Simulation summary

[RPBE on r²SCAN+rVV10 geometries] one Li atom on free-standing graphene with a single C vacancy under 6% biaxial tensile strain (remark: the same calculation in r2SCAN+rVV10 missed its lab check): binding energy at the global-minimum site with respect to the free atom, positive if bound = 3.13 eV, ΔE_TS for atom permeation, referenced to the gas-phase atom = -1.90 eV, energy change from an adatom on the pristine sheet to the most stable site = -1.56 eV, energy relative to an adatom on the pristine sheet at the transition state for passing through = -0.33 eV
[rev-vdW-DF2 on r²SCAN+rVV10 geometries] lone platinum atom on a free-standing one-layer h-BN membrane with a 21.8° pentagon/heptagon tilt grain boundary of the B-B bonded type (remark: the same calculation in r2SCAN+rVV10 missed its lab check): binding energy at the global-minimum site with respect to the free atom, positive if bound = 3.77 eV, ΔE_TS for atom permeation, referenced to the gas-phase atom = -0.45 eV, energy change from an adatom on the pristine sheet to the most stable site = -1.98 eV, energy relative to an adatom on the pristine sheet at the transition state for passing through = 1.33 eV
[RPBE on rescaled r²SCAN geometries] Al (Fm-3m), Ti-N pair (Ti on Al's site and interstitial N), 108-site supercell, 3.51 Å apart, sharing 2 host neighbours, N beside 4 Al (remark: not checked against measurements; takes r2SCAN's k-mesh correction, which is too large for this functional; the interaction reaches far, so further shells and periodic images may matter): E_b (positive if bound) = -0.151 eV
[rev-vdW-DF2 on r²SCAN+rVV10 geometries] one Cu atom on defect-free freestanding single-layer 1T-HfS2 (remark: the same calculation in r2SCAN+rVV10 missed its lab check): binding energy at the global-minimum site with respect to the free atom, positive if bound = 2.53 eV
[rev-vdW-DF2 on r²SCAN+rVV10 geometries] Pt adatom on freestanding 1H-MoS2 (monolayer) with a triple S-column vacancy around one ring (remark: the same calculation in r2SCAN+rVV10 missed its lab check): binding energy at the global-minimum site with respect to the free atom, positive if bound = 6.38 eV, ΔE_TS for atom permeation, referenced to the gas-phase atom = -5.68 eV, energy change from an adatom on the pristine sheet to the most stable site = -3.30 eV, energy relative to an adatom on the pristine sheet at the transition state for passing through = -2.59 eV
[HSE06+rVV10 on r²SCAN+rVV10 geometries] one Mn atom on suspended single-layer 1T-HfSe2 with a closest-spaced pair of V_Se, one per face (remark: the same calculation in r2SCAN+rVV10 missed its lab check; the empty opening is metastable): binding energy at the global-minimum site with respect to the free atom, positive if bound = 2.40 eV, energy change from an adatom on the pristine sheet to the most stable site = -0.73 eV
[RPBE on r²SCAN+rVV10 geometries] one Pb atom on freestanding single-layer h-BN with an isolated B monovacancy (remark: the same calculation in r2SCAN+rVV10 missed its lab check): binding energy at the global-minimum site with respect to the free atom, positive if bound = 5.79 eV, ΔE_TS for atom permeation, referenced to the gas-phase atom = -1.32 eV, energy change from an adatom on the pristine sheet to the most stable site = -5.78 eV, energy relative to an adatom on the pristine sheet at the transition state for passing through = -1.30 eV
[r²SCAN+rVV10] Li adatom on a free-standing 1H-MoSe2 monolayer containing a single top-layer Se vacancy (remark: this method missed its lab check): binding energy at the global-minimum site with respect to the free atom, positive if bound = 2.63 eV, energy at the most stable site relative to bulk Li = -1.01 eV, energy change from an adatom on the pristine sheet to the most stable site = -1.03 eV
[HSE06+rVV10 on r²SCAN+rVV10 geometries] one Bi atom on free-standing monolayer 1H-WSe2 with two neighbouring Se vacancies in the upper face (remark: the same calculation in r2SCAN+rVV10 missed its lab check): binding energy at the global-minimum site with respect to the free atom, positive if bound = 3.50 eV, ΔE_TS for atom permeation, referenced to the gas-phase atom = 3.36 eV, energy change from an adatom on the pristine sheet to the most stable site = -3.15 eV, energy relative to an adatom on the pristine sheet at the transition state for passing through = 3.70 eV
[r²SCAN+rVV10] one Re atom on a free-standing graphene membrane with an O-substituted one-ring nanopore (6 C atoms missing, 6 rim atoms replaced by O) (remark: this method missed its lab check; a second code binds it more weakly; a lower state that displaces an atom of the sheet isn't counted): binding energy at the global-minimum site with respect to the free atom, positive if bound = 2.34 eV
[r²SCAN+rVV10] one Cu atom on free-standing monolayer 1T-PtSe2 with one Se vacancy in the upper face (remark: this method missed its lab check): binding energy at the global-minimum site with respect to the free atom, positive if bound = 3.77 eV, energy at the most stable site relative to bulk Cu = 0.36 eV, energy change from an adatom on the pristine sheet to the most stable site = -1.66 eV
[HSE06+rVV10 on r²SCAN+rVV10 geometries] one Bi atom on free-standing pristine monolayer 1H-MoS2 (remark: the same calculation in r2SCAN+rVV10 missed its lab check): binding energy at the global-minimum site with respect to the free atom, positive if bound = 0.37 eV, ΔE_TS for atom permeation, referenced to the gas-phase atom = 6.56 eV
[RPBE on r²SCAN+rVV10 geometries] one Co atom on defect-free freestanding single-layer 1T-HfSe2 (remark: the same calculation in r2SCAN+rVV10 missed its lab check): binding energy at the global-minimum site with respect to the free atom, positive if bound = 3.13 eV, ΔE_TS for atom permeation, referenced to the gas-phase atom = -1.49 eV
[PBEsol on rescaled r²SCAN geometries] copper (Fm-3m), substitutional Al-Cl pair (both on Cu sites), supercell size 108 sites, actual separation 5.10 Å, lattice-site separation 5.05 Å, 1 shared neighboring host atom (remark: the same calculation in r2SCAN missed its lab check on indium's pairs in Cu and Ag): E_b (positive if bound) = 0.013 eV
[r²SCAN+rVV10] one Cl atom on free-standing graphene with a six-atom hole (one ring) whose 6 rim atoms are replaced by N (remark: barely checked against measurements): E_ads at the preferred site (vs. isolated atom, > 0 if bound) = 0.59 eV, energy relative to ½ Cl2 (at its deepest site) = 0.70 eV
[PBEsol on rescaled r²SCAN geometries] Ir (Fm-3m), Al-Al pair (Al on Ir's site), 108-site supercell, 3.83 Å apart, on lattice sites 3.85 Å apart, sharing 4 host neighbours (remark: the same calculation in r2SCAN missed its lab check on indium's pairs in Cu and Ag): E_b (positive if bound) = -0.119 eV
[r²SCAN+rVV10 on rev-vdW-DF2 geometries] one Na atom on free-standing monolayer 1H-TaS2 with one Ta vacancy (remark: this method missed its lab check; noisy, as this method makes the sheet falsely magnetic): binding energy at the global-minimum site with respect to the free atom, positive if bound = 3.44 eV, ΔE_TS for atom permeation, referenced to the gas-phase atom = -2.52 eV, energy change from an adatom on the pristine sheet to the most stable site = -0.36 eV, energy relative to an adatom on the pristine sheet at the transition state for passing through = 0.56 eV
[r²SCAN+rVV10] one Cd atom on free-standing graphene with a single C vacancy (remark: this method missed its lab check): binding energy at the global-minimum site with respect to the free atom, positive if bound = 0.56 eV, ΔE_TS for atom permeation, referenced to the gas-phase atom = 3.54 eV, energy at the most stable site relative to bulk Cd = 0.76 eV, energy of the penetration transition state referenced to bulk Cd = 4.87 eV, energy change from an adatom on the pristine sheet to the most stable site = -0.39 eV, energy relative to an adatom on the pristine sheet at the transition state for passing through = 3.72 eV
[HSE06+rVV10 on r²SCAN+rVV10 geometries] Mg adatom on a free-standing 1H-WSe2 monolayer containing a single top-layer Se vacancy (remark: the same calculation in r2SCAN+rVV10 missed its lab check): binding energy at the global-minimum site with respect to the free atom, positive if bound = 1.64 eV, energy change from an adatom on the pristine sheet to the most stable site = -1.34 eV
[RPBE on r²SCAN+rVV10 geometries] one Ti atom on free-standing monolayer 1H-MoSe2 with two neighbouring empty Se columns (remark: the same calculation in r2SCAN+rVV10 missed its lab check): binding energy at the global-minimum site with respect to the free atom, positive if bound = 4.98 eV, ΔE_TS for atom permeation, referenced to the gas-phase atom = -4.11 eV, energy change from an adatom on the pristine sheet to the most stable site = -3.39 eV, energy relative to an adatom on the pristine sheet at the transition state for passing through = -2.52 eV
[RPBE on r²SCAN+rVV10 geometries] single V atom on freestanding InSe monolayer with one Se vacancy in the top Se layer (remark: the same calculation in r2SCAN+rVV10 missed its lab check): binding energy at the global-minimum site with respect to the free atom, positive if bound = 3.48 eV, ΔE_TS for atom permeation, referenced to the gas-phase atom = -1.89 eV, energy change from an adatom on the pristine sheet to the most stable site = -2.21 eV, energy relative to an adatom on the pristine sheet at the transition state for passing through = -0.62 eV
[RPBE on r²SCAN+rVV10 geometries] one Na atom on free-standing graphene with a divacancy whose 4 rim atoms are replaced by N (remark: the same calculation in r2SCAN+rVV10 missed its lab check): binding energy at the global-minimum site with respect to the free atom, positive if bound = 2.88 eV, ΔE_TS for atom permeation, referenced to the gas-phase atom = -1.77 eV, energy change from an adatom on the pristine sheet to the most stable site = -2.44 eV, energy relative to an adatom on the pristine sheet at the transition state for passing through = -1.33 eV
[RPBE on rescaled r²SCAN geometries] CuAl2 (I4/mcm), Ti-H pair (Ti on Al's site and interstitial H), θ phase structure, 96-site supercell, 1.83 Å apart, sharing 3 host neighbours, H beside 3 Al (remark: not checked against measurements; the interaction reaches far, so further shells and periodic images may matter): E_b (positive if bound) = 0.124 eV
[RPBE on r²SCAN+rVV10 geometries] one Mn atom on defect-free freestanding single-layer 1T-SnS2 (remark: the same calculation in r2SCAN+rVV10 missed its lab check): binding energy at the global-minimum site with respect to the free atom, positive if bound = 2.83 eV, ΔE_TS for atom permeation, referenced to the gas-phase atom = -0.56 eV
[PBEsol on rescaled r²SCAN geometries] ruthenium (P63/mmc), Al_Ru-C_i pair, 96-atom host supercell (remark: not checked against measurements; the interaction reaches far, so further shells and periodic images may matter): binding energy (most stable structure identified, positive for attraction and negative for repulsion) = 0.170 eV
[r²SCAN+rVV10] one Y atom on free-standing monolayer 1H-MoS2 with a 21.8° tilt boundary of pentagons and heptagons, with S-S bonds (remark: this method missed its lab check): binding energy at the global-minimum site with respect to the free atom, positive if bound = 6.04 eV, ΔE_TS for atom permeation, referenced to the gas-phase atom = -4.84 eV, energy at the most stable site relative to bulk Y = -1.71 eV, energy of the penetration transition state referenced to bulk Y = -0.50 eV, energy change from an adatom on the pristine sheet to the most stable site = -3.40 eV, energy relative to an adatom on the pristine sheet at the transition state for passing through = -2.20 eV
[HSE06+rVV10 on r²SCAN+rVV10 geometries] one Ni atom on free-standing monolayer 1T-ZrS2 with two S vacancies, one in each face and as close as they can be (remark: the same calculation in r2SCAN+rVV10 missed its lab check; the empty opening is metastable): binding energy at the global-minimum site with respect to the free atom, positive if bound = 4.10 eV, ΔE_TS for atom permeation, referenced to the gas-phase atom = -2.58 eV, energy change from an adatom on the pristine sheet to the most stable site = -0.52 eV, energy relative to an adatom on the pristine sheet at the transition state for passing through = 1.00 eV
[rev-vdW-DF2 on r²SCAN+rVV10 geometries] one Cr atom on free-standing monolayer h-BN with a four-atom hole (one N and its three neighbours) whose 6 rim atoms each carry one H (remark: the same calculation in r2SCAN+rVV10 missed its lab check): binding energy at the global-minimum site with respect to the free atom, positive if bound = 0.29 eV, ΔE_TS for atom permeation, referenced to the gas-phase atom = 0.76 eV, energy change from an adatom on the pristine sheet to the most stable site = -0.05 eV, energy relative to an adatom on the pristine sheet at the transition state for passing through = 1.01 eV
[HSE06+rVV10 on r²SCAN+rVV10 geometries] one Pb atom on free-standing monolayer 1H-WS2 with two neighbouring empty S columns (remark: the same calculation in r2SCAN+rVV10 missed its lab check): binding energy at the global-minimum site with respect to the free atom, positive if bound = 3.63 eV, ΔE_TS for atom permeation, referenced to the gas-phase atom = 0.27 eV, energy change from an adatom on the pristine sheet to the most stable site = -2.68 eV, energy relative to an adatom on the pristine sheet at the transition state for passing through = 1.22 eV
[r²SCAN+rVV10] one Bi atom on free-standing graphene with a divacancy whose 4 rim atoms each carry one H (remark: this method missed its lab check): binding energy at the global-minimum site with respect to the free atom, positive if bound = -0.06 eV, ΔE_TS for atom permeation, referenced to the gas-phase atom = 3.86 eV, energy at the most stable site relative to bulk Bi = 2.61 eV, energy of the penetration transition state referenced to bulk Bi = 6.40 eV, energy change from an adatom on the pristine sheet to the most stable site = 0.24 eV, energy relative to an adatom on the pristine sheet at the transition state for passing through = 4.03 eV
[r²SCAN+rVV10] one In atom on a free-standing graphene membrane with a H-terminated nanopore made by removing one six-membered ring, with 6 rim atoms bearing one H each (remark: this method missed its lab check): binding energy at the global-minimum site with respect to the free atom, positive if bound = 1.06 eV, ΔE_TS for atom permeation, referenced to the gas-phase atom = 1.28 eV, energy at the most stable site relative to bulk In = 1.58 eV, energy of the penetration transition state referenced to bulk In = 3.92 eV, energy change from an adatom on the pristine sheet to the most stable site = -0.12 eV, energy relative to an adatom on the pristine sheet at the transition state for passing through = 2.22 eV
[rev-vdW-DF2 on r²SCAN+rVV10 geometries] lone Na atom on a free-standing 1H-MoS2 sheet, one layer thick, with Nb substituting for one Mo (remark: the same calculation in r2SCAN+rVV10 missed its lab check): binding energy at the global-minimum site with respect to the free atom, positive if bound = 3.07 eV, ΔE_TS for atom permeation, referenced to the gas-phase atom = 6.28 eV, energy change from an adatom on the pristine sheet to the most stable site = -1.88 eV, energy relative to an adatom on the pristine sheet at the transition state for passing through = 7.47 eV